Calculated properties

VWIrNi (space group Pmmm) | DFT (PBEsol) | volume per atom 13.1 Å^3/atom
Mg4Co3PtSb4 (space group P-43m) | DFT (PBEsol) | bulk elastic modulus 100 GPa
Ba2Zn4AlGaSn2 (space group Amm2) | r2SCAN+D3(BJ) | density of states within about 0.4 eV of the Fermi energy 0.322 states/eV per atom | mixing enthalpy with respect to I4mm BaZn2AlSn and I4mm BaZn2GaSn 0.979 meV per atom
Mo2WSe2Te4 (space group P-6m2) | HISS | calculated minimum direct energy gap 0.884 eV
Mo4TaW (space group Cmmm) | r2SCAN-L | density of states within about 0.2 eV of the Fermi energy 0.489 states/eV per atom
RbNa2NbO4 (space group I-42m) | r2SCAN meta-GGA | shear modulus (VRH average) 19.59 GPa | isotropic Young's modulus in the Voigt–Reuss–Hill (VRH) scheme 50.99 GPa | c11 96.55 GPa | c12 28.92 GPa | c13 27.39 GPa
GeP2 (space group Pa-3), under an applied pressure of 8 GPa | r2SCAN meta-GGA | lattice constant a 5.814 Å | calculated density 4.549 g/cc | average nearest-neighbor distance 2.224 Å | shortest bond length from Ge to its first coordination sphere 2.454 Å | longest center-to-vertex distance in the Ge coordination polyhedron 2.454 Å | relative change in volume ΔV/V0 -7.525 %
δ-Ni2Al3 | r2SCAN+rVV10 | density of states within about 0.2 eV of the Fermi energy 0.233 states/eV per atom
Ga2S3 (space group Pbcn) | DFT (PBEsol) | lowest optical-branch frequency at the BZ center (negative for an imaginary mode) 77.32 cm^-1
AgCsO2 (space group Pmmm) | vdW-DF-C09 (remark: doubtful: it relaxed to a cell whose proportions differ from the given one's by over 8%) | lowest optical-branch frequency at the BZ center (negative for an imaginary mode) 64.17 cm^-1
Cd2Mg2CsAs3 (space group P4mm) | DFT (PBEsol) | c13 13.96 GPa | c33 38.21 GPa | c44 11.92 GPa | isotropic Poisson ratio (VRH) 0.246 | aggregate compressional wave velocity VP 3.303 km s⁻¹ | S-wave velocity of the polycrystalline material 1.916 km s⁻¹
SrLiBi (space group P63/mmc) | DFT (PBEsol) (remark: doubtful) | static k value 34.2